Crystal & Space group & System & Functional & Mean atomic volume [Å³/atom] \\
\hline
CaRhN & P4/mmm & - & DFT-PBEsol & 15.7 \\
VClBr$_3$ & Pmn2$_1$, No. 31 & - & SCAN+rVV10 & 31.7 \\
BiTaNa$_2$O$_6$ & R3, No. 146 & under biaxial strain of -0.8% in the (10$\bar{1}$0) plane & MACE-MPA-0 (machine-learned potential) & 12.9 \\
MgCdSSe & R3m & -0.75% biaxial strain in the (0001) plane & DFT (r2SCAN) & 25.5 \\